First-principles data

* Ti2HfVGe2 in P-4m2: DFT (PBEsol) (remark: without LO-TO splitting) top zone-centre optical mode 315 cm-1
* TaV2Mo5 in I4/mmm: DFT (PBEsol) (remark: without LO-TO splitting) top zone-centre optical mode 282 cm-1
* Ni2SnSb in P-6m2: LAK formation enthalpy -0.12 eV/atom
* Ag2ZnSnS4 in I-42m: r2SCAN+D3(BJ)-ATM mean atomic volume 22.6 Å3/atom